According to WC, Ba4ISbTe2 (No. 139) (remark: doubtful: it includes the strain energy of another functional's geometry) has a formation energy of -1.64 eV atom⁻¹.

At the PET-OMat-S (machine-learned potential) level, Al4NiPdRu4 (No. 38) shows a formation energy of -0.43 eV atom⁻¹.